DFT results

Be2CuAlTe4 (space group I-42m) / DFT (r2SCAN) / conduction-band effective mass: 0.40 m0
Na2TlAsSe4 (space group I-42m) / r2SCAN-L / conduction-band effective mass: 2.63 m0
Li2CaMgBr6 (space group R3) / DFT (PBEsol) / conduction-band effective mass: 0.33 m0
InAlBAs3 (space group Cm) / DFT (PBEsol) (remark: doubtful: the gap is so narrow that the bands may be inverted) / conduction-band effective mass: 0.31 m0